First-principles data

| Compound | Symmetry | Theory | Result |
|---|---|---|---|
| Mn3Ir | P63/mmc | r²SCAN | Mn–Mn nearest-neighbor distance 2.67 Å; Mn–Ir nearest-neighbor distance 2.69 Å |
| NdPt2Ge2 | I4/mmm | r²SCAN | Ge–Ge nearest-neighbor distance 2.50 Å; Pt–Ge nearest-neighbor distance 2.52 Å; Nd–Pt nearest-neighbor distance 3.32 Å |
| Ca2ZnSn | Fm-3m | r²SCAN | Ca–Sn nearest-neighbor distance 3.25 Å; Ca–Zn nearest-neighbor distance 3.25 Å |
| ScNbPt2Sn2 | Pmn21 | r²SCAN | Nb–Pt nearest-neighbor distance 2.60 Å; Pt–Sn nearest-neighbor distance 2.69 Å; Sc–Pt nearest-neighbor distance 2.75 Å |
| K2NaLiTe2 | Ibam | r2SCAN+rVV10 | Li–Te nearest-neighbor distance 2.90 Å; Na–Te nearest-neighbor distance 3.06 Å; K–Te nearest-neighbor distance 3.52 Å |
| Ba2Sr3As4 | P21/c | r2SCAN+rVV10 | As–As nearest-neighbor distance 2.55 Å; Sr–As nearest-neighbor distance 3.06 Å; Ba–As nearest-neighbor distance 3.23 Å |
| RbYbGaTe3 | Cmcm | r2SCAN+rVV10 | Ga–Te nearest-neighbor distance 2.62 Å; Yb–Te nearest-neighbor distance 3.10 Å; Rb–Te nearest-neighbor distance 3.69 Å |
| In3Ga2Sn2 | C2/m | r²SCAN | Ga–Ga nearest-neighbor distance 2.52 Å; Ga–Sn nearest-neighbor distance 2.85 Å; In–Ga nearest-neighbor distance 3.01 Å; In–Sn nearest-neighbor distance 3.16 Å |
| Ti9Ta4Al11 | Cmmm | r²SCAN | Ti–Ta nearest-neighbor distance 2.71 Å; Al–Al nearest-neighbor distance 2.76 Å; Ti–Ti nearest-neighbor distance 2.79 Å |
| BaLu2S4 | Pnma | r²SCAN | Lu–S nearest-neighbor distance 2.64 Å; Ba–S nearest-neighbor distance 3.17 Å |
| C2H5N4O3PZn | P21/c | r2SCAN+rVV10 | N–H nearest-neighbor distance 1.01 Å; C–N nearest-neighbor distance 1.17 Å; P–H nearest-neighbor distance 1.40 Å; P–O nearest-neighbor distance 1.53 Å; Zn–N nearest-neighbor distance 1.92 Å |
| Fe3Pd6Al | P21/m | r²SCAN | Fe–Pd nearest-neighbor distance 2.57 Å; Pd–Al nearest-neighbor distance 2.59 Å; Pd–Pd nearest-neighbor distance 2.67 Å |
| Rb2CePaTe4 | P2/m | r2SCAN+rVV10 | Pa–Te nearest-neighbor distance 3.16 Å; Ce–Te nearest-neighbor distance 3.21 Å; Rb–Te nearest-neighbor distance 3.61 Å |
| Ba2Pt3CuSi4 | P-4m2 | r²SCAN | Pt–Si nearest-neighbor distance 2.49 Å; Cu–Si nearest-neighbor distance 2.50 Å; Ba–Si nearest-neighbor distance 3.35 Å |
| MgTaNi4 | F-43m | r²SCAN | Ni–Ni nearest-neighbor distance 2.36 Å; Mg–Ni nearest-neighbor distance 2.77 Å; Ta–Ni nearest-neighbor distance 2.77 Å |
| Tl3NpI8 | C222 | r2SCAN+U | Np–I nearest-neighbor distance 3.02 Å; Tl–I nearest-neighbor distance 3.13 Å |
| GaTaVO6 | P42nm | r2SCAN+U | V–O nearest-neighbor distance 1.90 Å; Ta–O nearest-neighbor distance 1.95 Å; Ga–O nearest-neighbor distance 1.96 Å |
| Bi3Cu2Sb3O14 | R-3m | r²SCAN | Cu–O nearest-neighbor distance 1.89 Å; Sb–O nearest-neighbor distance 1.95 Å; Bi–O nearest-neighbor distance 2.38 Å |
| ThCu4Al8 | I4/mmm | r²SCAN | Cu–Cu nearest-neighbor distance 2.56 Å; Cu–Al nearest-neighbor distance 2.57 Å; Al–Al nearest-neighbor distance 2.65 Å; Th–Al nearest-neighbor distance 3.10 Å |
| BaCd2F6 | P-31m | r²SCAN | Cd–F nearest-neighbor distance 2.23 Å; Ba–F nearest-neighbor distance 2.62 Å |
| FeRh4Pt5 | Pmmm | r²SCAN | Pt–Pt nearest-neighbor distance 2.67 Å; Fe–Pt nearest-neighbor distance 2.72 Å; Fe–Rh nearest-neighbor distance 2.72 Å; Rh–Rh nearest-neighbor distance 2.73 Å |
| Sr3P2F | C2/c | r2SCAN+rVV10 | P–P nearest-neighbor distance 2.32 Å; Sr–F nearest-neighbor distance 2.41 Å; Sr–P nearest-neighbor distance 2.98 Å |
| CoNi2Cu | P4/mmm | r²SCAN | Co–Ni nearest-neighbor distance 2.44 Å; Cu–Cu nearest-neighbor distance 2.48 Å |
| Ba6IrPdAg2 | R3 | r²SCAN | Ba–Ir nearest-neighbor distance 3.04 Å; Ba–Pd nearest-neighbor distance 3.21 Å; Ba–Ag nearest-neighbor distance 3.37 Å |
| MgVZn6 | P4/mmm | r²SCAN | Mg–Zn nearest-neighbor distance 2.71 Å; V–Zn nearest-neighbor distance 2.71 Å; Zn–Zn nearest-neighbor distance 2.71 Å |
| Nb2FeGe2 | C2/m | r²SCAN | Fe–Ge nearest-neighbor distance 2.28 Å; Nb–Ge nearest-neighbor distance 2.66 Å |
| CaAg5F8 | I-4 | r²SCAN | Ag–F nearest-neighbor distance 2.14 Å; Ca–F nearest-neighbor distance 2.25 Å |
| Cu4GaP10 | R3m | r²SCAN | P–P nearest-neighbor distance 2.17 Å; Cu–P nearest-neighbor distance 2.20 Å; Ga–P nearest-neighbor distance 2.51 Å |
| Rb2Ce2DyS6 | C2/m | r2SCAN+rVV10 | Dy–S nearest-neighbor distance 2.74 Å; Ce–S nearest-neighbor distance 2.78 Å; Rb–S nearest-neighbor distance 3.35 Å |
| RhVO4 | Cmcm | r²SCAN | V–O nearest-neighbor distance 1.66 Å; Rh–O nearest-neighbor distance 1.98 Å |
| Zr2AtCl5 | Amm2 | r2SCAN+rVV10 | Zr–Cl nearest-neighbor distance 2.53 Å; Zr–At nearest-neighbor distance 2.99 Å |
| CdNiCl5 | C2/c | r2SCAN+U | Ni–Cl nearest-neighbor distance 2.22 Å; Cd–Cl nearest-neighbor distance 2.53 Å |